DFT results

Compound; Symmetry; System; Method; Remark; Result
purple plague (AuAl2); Fm-3m; -; DFT (LDA); -; "reflectance at 589 nm 24.07 %; real part of the complex refractive index at 589 nm 1.964; imaginary refractive index (589 nm) 1.249; real part of the complex refractive index at 193 nm 0.847; imaginary refractive index (193 nm) 1.902"
Ir₄HgGa₃; P4/mmm; constrained to the Ir₄ZnGa₃ lattice; DFT-PBEsol; -; "reflectance at 589 nm 50.26 %; real part of the complex refractive index at 589 nm 3.508; imaginary refractive index (589 nm) 2.809; real part of the complex refractive index at 193 nm 2.606; imaginary refractive index (193 nm) 1.728"
LuRhIn₅; P4/mmm; constrained to the ScRhIn₅ lattice; MS1; -; "reflectance at 589 nm 57.95 %; real part of the complex refractive index at 589 nm 3.337; imaginary refractive index (589 nm) 3.596; real part of the complex refractive index at 193 nm 1.258; imaginary refractive index (193 nm) 2.162"
pyrochlore Bi₂Ir₂O₇; -; -; DFT-PBEsol; -; "reflectance at 589 nm 16.03 %; real part of the complex refractive index at 589 nm 2.251; imaginary refractive index (589 nm) 0.394; real part of the complex refractive index at 193 nm 1.700; imaginary refractive index (193 nm) 1.637"
CsICl₆; R3̄; under biaxial strain of -4.5% in the (0001) plane; DFT-r2SCAN; doubtful: two programs disagree under PBEsol; reflectance at 589 nm 20.36 %
InTe; Fm3̄m; uniaxial [110] strain of +2%, laterally clamped; DFT-PBEsol; -; "reflectance at 589 nm 57.08 %; real part of the complex refractive index at 589 nm 4.638; imaginary refractive index (589 nm) 3.382; real part of the complex refractive index at 193 nm 1.170; imaginary refractive index (193 nm) 2.204"
SnGe₅Se₅Te; P2/m; at a pressure of 3 GPa; SCAN+rVV10; -; "reflectance at 589 nm 76.59 %; real part of the complex refractive index at 589 nm 3.877; imaginary refractive index (589 nm) 6.517; real part of the complex refractive index at 193 nm 0.967; imaginary refractive index (193 nm) 1.339"
Sc₂CoNiZn₂; Pmna; -; DFT-r2SCAN; -; "reflectance at 589 nm 57.03 %; real part of the complex refractive index at 589 nm 2.881; imaginary refractive index (589 nm) 3.429; real part of the complex refractive index at 193 nm 1.409; imaginary refractive index (193 nm) 1.727"
TaFeGa₅; P4/mmm; -; DFT-r2SCAN; -; "reflectance at 589 nm 50.36 %; real part of the complex refractive index at 589 nm 3.412; imaginary refractive index (589 nm) 2.834; real part of the complex refractive index at 193 nm 1.578; imaginary refractive index (193 nm) 3.223"
Ca₂HfNbSe₆; P4/mmm; -; DFT-PBEsol; -; "reflectance at 589 nm 36.60 %; real part of the complex refractive index at 589 nm 2.464; imaginary refractive index (589 nm) 1.883; real part of the complex refractive index at 193 nm 1.652; imaginary refractive index (193 nm) 1.711"
YPd₅Se; P4/mmm; -; DFT (LDA); -; "reflectance at 589 nm 52.39 %; real part of the complex refractive index at 193 nm 1.409; imaginary refractive index (193 nm) 1.841"
Pd₃Sn; P6₃/mmc; constrained to the Ag₃Sn lattice; DFT-r2SCAN; -; "reflectance at 589 nm 63.28 %; real part of the complex refractive index at 589 nm 2.135; imaginary refractive index (589 nm) 3.664; real part of the complex refractive index at 193 nm 1.227; imaginary refractive index (193 nm) 1.571"